Task: estimate the CHGNet 0.3.0 (machine-learned potential) result for Ba3Au2 in R-3 (+2% biaxial strain in the (0001) plane).
Answer: E_strained − E_unstrained 2.532 meV per atom and half-trace of the in-plane stress tensor (compression negative) 0.497 GPa

Q: What does rigid-ion Morse (force field) give for orthorhombic ZrTi3O8 in C222, No. 21 (shear strain of +2.4% between the [100] and [010] directions)?
A: The E_strained − E_unstrained is 1.313 meV per atom and the shear stress is 1.414 GPa.

Task: estimate the LDA result for trigonal TaVCrC in P-3m1, No. 164 (P = 12 GPa).
Answer: unit-cell edge length a 2.900 angstrom, unit-cell parameter c 12.37 angstrom, density 10.91 g cm⁻³, average distance from each atom to its closest neighbor 2.163 angstrom, minimum distance from Ta to its nearest neighbors 2.134 angstrom and d_max from Ta to its first coordination shell 2.134 angstrom

Task: estimate the PBE+U result for tetragonal CoZnVO4 in P4122, No. 91.
Answer: formation energy -1.97 eV per atom

Q: What does PET-MAD-S 1.6 (machine-learned potential) give for monoclinic lithium metaborate ((001) biaxial strain, ε = -0.5%)?
A: The E_strained − E_unstrained is 0.252 meV per atom and the half-trace of the in-plane stress tensor (compression negative) is -0.858 GPa.

Task: estimate the GGA-PBEsol result for a sheet of C (-0.8% biaxial strain in its plane) (remark: doubtful).
Answer: electron work function 4.24 eV

Q: What does GGA-PBE give for trigonal MgGeZnO3 in P3m1, No. 156?
A: The m_e* is 0.38 m_0.

Q: What does GFN1-xTB (tight binding) give for orthorhombic W3MoS8 in Imm2, No. 44 (uniaxially strained by +2% along [100]) (remark: doubtful)?
A: The m_h* (harmonic average over directions) is 1.000 m_0.

Task: estimate the PBE+D3(BJ) result for orthorhombic stannous oxide in Pmn21, No. 31 (shear strain of +3.6% between the [001] and [100] directions).
Answer: E_strained − E_unstrained 1.784 meV per atom and shear stress 0.863 GPa

Task: estimate the r²SCAN result for a nanosheet of SnBiSbTe4 (remark: doubtful).
Answer: VBM depth below vacuum 5.16 eV

Q: What does PBE+D3 give for hexagonal InGaS2 in P-6m2, No. 187 (uniaxially strained by +3% along [0001])?
A: The computed lowest direct bandgap is 1.155 eV.

Task: estimate the GGA-PBE result for CdZn2SSe2 in Cm (-1% uniaxial strain along [100]).
Answer: unit-cell edge length a 13.43 angstrom, b-axis length 4.070 angstrom, unit-cell parameter c 5.813 angstrom, density 4.989 g cm⁻³, average distance from each atom to its closest neighbor 2.435 angstrom and minimum distance from Cd to its nearest neighbors 2.562 angstrom